Computed values

Cu2CdGeTe4 in I-42m, #121, Re on the Cd site (Re_Cd), 1 out of 4 by r2SCAN+D3(BJ)-ATM (remark: doubtful) -> maximum local spin moment 0.462 Bohr magnetons
LuVO3(001) slab in Pnma, #62, thickness t = 5.1 Å by HSE06 -> maximum local spin moment 1.540 Bohr magnetons
CuMoO4-III by r2SCAN (remark: not the ground state) -> maximum local spin moment 0.686 Bohr magnetons
Ba3NbFe2O9 in P-3m1, #164 by r2SCAN -> maximum local spin moment 3.758 Bohr magnetons
CsFeGaF6(11-20) slab in P312, #149, thickness t = 5.4 Å by r2SCAN+rVV10 (remark: doubtful: the result may have an error that comes from the set-up or the analysis) -> maximum local spin moment 3.398 Bohr magnetons
Ti4VCrN6 in C2/m, #12, neutral Ti vacancy (Vac_Ti) (site 1 of 2), cell size N_atoms = 24 by r2SCAN (remark: doubtful) -> maximum local spin moment 2.338 Bohr magnetons
RbHg2InTe4 in I222, #23, neutral Hg antisite on the In site (Hg_In), cell size N_atoms = 32 by PBEsol -> maximum local spin moment 0.087 Bohr magnetons
TiVO4 in Pmc2_1, #26 by HSE06 -> maximum local spin moment 0.790 Bohr magnetons
TaMo3Se6Te2 in P3m1, Cl substituting for Se (site 1 of 6), 1 in 18 by HSE06 -> maximum local spin moment 0.475 Bohr magnetons
AgCN4H4 in P-1, neutral N-on-Ag antisite, 40-atom cell by HSE06+D3(BJ) (remark: doubtful: differences from other cells or methods may come from unequal k-meshes, smearings or other settings) -> maximum local spin moment 1.009 Bohr magnetons
CrOF3 in P4_1, #76 by LDA -> maximum local spin moment 0.949 Bohr magnetons
Rb2RuCl5Br(100) slab in I4mm, #107, thickness t = 7.0 Å by HSEsol -> maximum local spin moment 1.524 Bohr magnetons